First-principles data

r²SCAN + harmonic transition-state theory predicts that sulfur interstitial migration in ruthenium oxide [P42/mnm, tetragonal] (direction of maximum diffusivity, only weakly anisotropic, in 1 bar S2, extrapolated from the dilute limit ignoring compound formation) (remark: not checked against measurements; run without spin, though r2SCAN would give the crystal moments; a lower path may have been missed) has a common logarithm of the permeability coefficient in atoms per metre per second at 100 °C of -44.6, a common logarithm of the permeability coefficient in atoms per metre per second at 400 °C of -17.2 and a common logarithm of the permeability coefficient in atoms per metre per second at 800 °C of -4.3. HSE predicts that Si on Y's site next to a vacancy of O in cubic Y2O3 [Ia-3] (charge +2, spin 1/2, on the Y site with 6 O at a mean 2.28 Å, about C1 symmetry, nucleus: Y with 5 O at 2.20 to 2.51 Å, 4.01 Å from the atom with the most spin) (remark: hardly checked against measurements for such a metal; the orbital term is left out, and may be large; the isotropic part lacks core polarization) has a ⁸⁹Y isotropic hyperfine coupling constant of -63.8 MHz and an axial component b of the ⁸⁹Y hyperfine tensor (where A∥ = a + 2b) of -5.43 MHz. BEEF-vdW on rev-vdW-DF2 geometries predicts that an ordered monolayer of the phosphonic acid C12H11O3P (R-PO(OH)2 → RPO3H* + H*, R = biphenyl-4-yl, H* on a surface anion) on uncoated wurtzite-phase ZnO (10-10) (Γ = 2.39 molecules nm⁻², 2/cell) (remark: not checked against measurements; protons moved, so the layer isn't quite the equation's product) has an average reaction energy per adsorbate (uncoated surface and gas as reference, negative = favourable) of -3.43 eV. optB88-vdW//rev-vdW-DF2 predicts that SiH3SiH2 adsorbed on Ni/Si-terminated NiSi(111) precovered with 1.9 ethylcyclopentadienyl groups per square nanometre (simulation cell of 1.54 nm² in the surface plane) (remark: the same calculation in rev-vdW-DF2 missed its lab check on clean surfaces) has a formation energy w.r.t. SiH4(g) + H2(g) of -1.11 eV. GGA-PBEsol predicts that the band of the Si-O stretch of OH bonded to Si (mixed with the motion of the slab's own bonds; the lower in wavenumber of 2 such; one mode per cell) at the reacting site before the step O-HfCl3* + HCOOH → O-HfCl2(O2CH)* + HCl (earlier: HfCl4 binds at O-H and loses Cl as HCl) on low-cristobalite SiO2(101) (single-silanol coverage: 4.9 nm⁻²) (lateral cell size 1.6 nm²) (remark: not checked against measurements; rough, from few k-points) has an IR intensity per cell summed over both in-plane directions of 120 km/mol. LAK on r²SCAN geometries gives an O atom (bonded to 2 Ga and 1 Zn; 2.81 Å from the defect) at an O vacancy (charge +2; the missing O was bonded to 2 Ga and 1 Zn; nearest metals Ga at 2.0 Å, Ga at 2.1 Å, Zn at 2.1 Å, Ga at 2.2 Å and Ga at 3.2 Å) in amorphous Ga-Zn oxide (Ga:Zn = 1:1) (remark: such values missed their lab check; a learned potential made the glass; includes a lasting rearrangement of the glass) a C_Q (e²qQ/h) of ¹⁷O of 4.85 MHz. r²SCAN+rVV10 on rescaled r²SCAN geometries predicts that a sulfur interstitial in tungsten silicide [I4/mmm, tetragonal] (p(H2S) = p(H2) = 1 bar, assuming no compound formation) (remark: not checked against measurements) has a base-10 logarithm of the solid solubility of sulfur at 100 °C in atoms per matrix atom of -100.9, a base-10 logarithm of the solid solubility of sulfur at 400 °C in atoms per matrix atom of -57.3 and a base-10 logarithm of the solid solubility of sulfur at 800 °C in atoms per matrix atom of -36.9. transition-state theory with Eckart tunneling on CCSD(T)//ωB97X-D3(BJ) gives the gas-phase protolysis Ta(CH3)3Cl2 + N2H4 → Ta(NH2NH)(CH3)3Cl + HCl (remark: the same calculation in ωB97M-V missed its lab check on rates; one step's saddle wasn't found in DFT; its basis overbinds saddles with such heavy atoms, so the barrier is probably too low) a log10 rate constant (cm3 molecule-1 s-1, 100 °C, high-P limit) of -14.5, a log10 rate constant (cm3 molecule-1 s-1, 200 °C, high-P limit) of -14.5, a log10 rate constant (cm3 molecule-1 s-1, 300 °C, high-P limit) of -14.4 and a log10 rate constant (cm3 molecule-1 s-1, 400 °C, high-P limit) of -14.4. RPBE on rescaled r²SCAN geometries gives a self-supporting film (orientation (110), thickness 0.47 nm) of tantalum(IV) carbide [Fm-3m, cubic] (3-atomic-layer-thick film) (remark: this method missed its lab check on elements' work functions) a work function Φ of 4.15 eV. RPBE//rev-vdW-DF2 predicts that the reaction Cu(P(CH3)3)(Cp)* + H* → Cu(P(CH3)3)* + CpH* on Al/Cu-terminated θ-CuAl2(101) (remark: a bond is so stretched that an adsorbate may be little more than its pieces; only an estimate, as no saddle converged) has an activation energy relative to the separately adsorbed reactants of 0.69 eV. HSE predicts that Mg on Al's site in rhombohedral LaAlO3 [R-3c] (net spin 2 μB at charge +1 and 1 μB at charge 0) (remark: from an extrapolated curve; such values missed their lab check) has a structural relaxation energy of the q = +1 state from the atomic positions of the q = 0 state of 0.91 eV and a HR factor, q = +1, starting at the q = 0 geometry of 27. DD-PBE0 on HSE06 geometries gives the lithium-sulfur pair (Li_Ga–S_N) in α-gallium mononitride (charge +1, spin 1, about Cs symmetry, nucleus: N with 4 Ga at 1.94 to 1.96 Å, 3.0 Å from the atom with the most spin, mean of 2 alike) an a_iso(¹⁴N) of 1.41 MHz, a ¹⁴N anisotropic hyperfine constant b (A∥ = a + 2b) of 1.33 MHz, a quadrupolar coupling constant C_Q for nitrogen-14 of 0.23 MHz and a spin density integrated over the atom's Voronoi cell of 0.046 electrons. r²SCAN molecular dynamics predicts that the Al recoil in aluminum trifluoride (176-atom α-AlF3 supercell at 0 K, 6-fold F-coordinated recoil atom, v ∥ [0.3 0.7 -1 0.59], 9° to the nearest bond, b = 0.3 Å for the F atom 1.8 Å ahead) has a maximum PKA displacement at a recoil energy of 42.8 eV of 2.09 angstrom, a maximum PKA displacement at a recoil energy of 51.4 eV of 2.70 angstrom, a maximum PKA displacement at a recoil energy of 61.6 eV of 3.06 angstrom, a maximum PKA displacement at a recoil energy of 67.5 eV of 3.25 angstrom and a maximum PKA displacement at a recoil energy of 74 eV of 3.43 angstrom. RPBE predicts that a single Nb adatom at a close-packed step of fcc Co(100) (remark: the adatom is metastable, as it's lower once it enters or rearranges the surface) has a distance to the nearest Co atom at the step's foot of 2.42 angstrom, a Bader atomic charge at the step foot of 0.77 e and a magnitude of the Hirshfeld spin moment at the step's foot of 1.00 μ_B. r²SCAN gives Ge on Al's site next to Zr on Al's site in wurtzite AlN [P63mc] (in its lowest form at each charge) (remark: not checked against measurements) a lowest principal value of the defect elastic dipole, q = -1, Fermi energy at the valence-band maximum (expansion positive) of 12.7 eV, an intermediate principal component of the defect elastic dipole in charge state -1, Fermi energy at the valence-band maximum, positive for a defect that expands the host of 25.1 eV and a largest principal value of the elastic dipole tensor in charge state -1 with the Fermi level at the VBM (positive for lattice expansion) of 27.8 eV. HSE predicts that V_Ga near the interface of an Al2O3 layer on the As-terminated In0.5Ga0.5As(001) surface (at 5.4 Å into In0.5Ga0.5As off interface 1, the As-terminated In0.5Ga0.5As (001) upper face bordering Al2O3, with bonds to 4 As) (remark: one site in one model; the defect moves or rebonds away from this site) has a total spin moment in charge state +3 of 0.00 μ_B and a shortest As-As distance across the vacancy in charge state +3 of 2.48 angstrom. RPBE//rev-vdW-DF2 gives the reaction HCOOH* → CHOH* + O* on Ru(10-15) precovered with 1.8 acac per nm² (1.69 nm² cell, acac: acetylacetonate) (remark: the barrier may be far too high, as the path may not begin at the reactant's lowest pose; the barrier may be too low, as DFT didn't follow the whole path; any barrier to entering the layer is left out) a transition-state energy relative to the gas-phase reactant of 0.67 eV. PBEsol on HSE06 geometries predicts that the boron-hydrogen pair (B_In–H_i) in cubic indium monophosphide [F-43m, cubic] (charge 0, spin 1/2, about C3v symmetry, nucleus: H with 1 B at 1.27 Å, part of the defect, 1.94 Å from the atom with the most spin) (remark: this charge is never the stable one) has a ¹H Fermi contact coupling of 82.3 MHz, a ¹H anisotropic hyperfine constant b (A∥ = a + 2b) of 20.5 MHz and a spin density integrated over the atom's Voronoi cell of 0.124 electrons. DD-PBE0 on HSE06 geometries predicts that vanadium at the boron position in c-boron nitride (charge 0, spin 1, about Td symmetry, nucleus: B with 4 N at 1.52 to 1.58 Å, 2.61 Å from the atom with the most spin, mean of 12 alike) has an isotropic hyperfine parameter a for ¹¹B of 7.12 MHz, a b(¹¹B) (A∥ = a + 2b) of 1.40 MHz, a C_Q(¹¹B) of 0.34 MHz and a spin density integrated over the atom's Voronoi cell of 0.010 electrons. HSE predicts that defect complex of an oxygen vacancy and an added fluorine atom near the a-Al2O3/a-InGaZnO4 heterointerface (distance from interface 2 into the amorphous InGaZnO4: 0.7 Å) (remark: one site in one model; a lower structure may be missing; not checked against measurements) has a binding energy (positive if bound) relative to interstitial F 6.3 Å into the amorphous InGaZnO4, Fermi level at the VBM of amorphous InGaZnO4 of 2.30 eV. r²SCAN+rVV10 on rescaled rev-vdW-DF2 geometries predicts that one scandium atom incorporated on the silicon sublattice in the outermost plane of the silicon-terminated (111) face of NiSi2 (remark: the same calculation in rev-vdW-DF2 missed its lab check on pure metals) has a reaction energy ΔE for host + Sc(s) → Sc-substituted host + Si(s) of -1.00 eV and an energy of segregation from the corresponding site 4.6 Å deep to this site (negative if favorable) of -0.58 eV. ωB97M-V/SMD//B3LYP-D4 with 12 explicit outer waters predicts that [RuBr2(H2O)4]⁺(aq) (octahedral coordination, spin doublet) has a net IAO charge on the outer-sphere waters of 0.60 e. r²SCAN gives an O atom (bonded to 1 Ga and 3 Zn at 1.82 to 2.04 Å) in amorphous In-Ga-Zn oxide (In:Ga:Zn = 1:3:6) (defect-free, quenched sample 6) (remark: such values missed their lab check; a learned potential made the glass) a C_Q (e²qQ/h) of ¹⁷O of -3.09 MHz and an asymmetry parameter η of the electric field gradient tensor of 0.55. rev-vdW-DF2 predicts that RhCl(CO)2 on Rh(111) with 5.0 preadsorbed C2H5 per nm² (simulation cell of 1.01 nm² in the surface plane) (remark: the layer rearranges into a higher form than its reference, and a lower one may exist) has a net QTAIM charge on the adsorbate of -0.55 e, a ΔWF on adsorption of 0.45 eV and an ω_max of the adsorbate (harmonic) of 1968 cm⁻¹.